Simulation summary

Calculations on Ag3Au3In [Ama2] with r²SCAN yield a root-mean-square Fermi velocity of 10.96 10⁵ m/s.
With r²SCAN, we obtain for Ge2AsSe [R-3m] a root-mean-square Fermi velocity of 8.76 10⁵ m/s, a plasma frequency along a of 7.56 eV, a plasma frequency along b of 7.56 eV and a plasma frequency along c of 6.89 eV.
With r²SCAN, we obtain for AlB2 [Cmcm] a root-mean-square Fermi velocity of 11.83 10⁵ m/s, a plasma frequency along a of 5.70 eV, a plasma frequency along b of 5.29 eV and a plasma frequency along c of 8.14 eV.
With r²SCAN, we obtain for MgTi3N4 [Pm-3m] a root-mean-square Fermi velocity of 6.86 10⁵ m/s, a plasma frequency along a of 5.58 eV, a plasma frequency along b of 5.58 eV and a plasma frequency along c of 5.58 eV.
Calculations on Pt2Ga2Al [P-3m1] with r²SCAN yield a root-mean-square Fermi velocity of 10.48 10⁵ m/s, a plasma frequency along a of 5.98 eV, a plasma frequency along b of 5.98 eV and a plasma frequency along c of 4.72 eV.
With r²SCAN, we obtain for Sn₃Sb₄ [R3̄m, rhombohedral] a root-mean-square Fermi velocity of 8.11 10⁵ m/s, a plasma frequency along a of 4.39 eV, a plasma frequency along b of 4.39 eV and a plasma frequency along c of 4.65 eV.
Calculations on LiCa4Tl3 [R-3m] with r²SCAN yield a root-mean-square Fermi velocity of 5.56 10⁵ m/s, a plasma frequency along a of 3.24 eV, a plasma frequency along b of 3.24 eV and a plasma frequency along c of 3.35 eV.
Calculations on rock-salt SiC [Fm3̄m, cubic] with r²SCAN yield a root-mean-square Fermi velocity of 4.27 10⁵ m/s, a plasma frequency along a of 2.80 eV, a plasma frequency along b of 2.80 eV and a plasma frequency along c of 2.80 eV.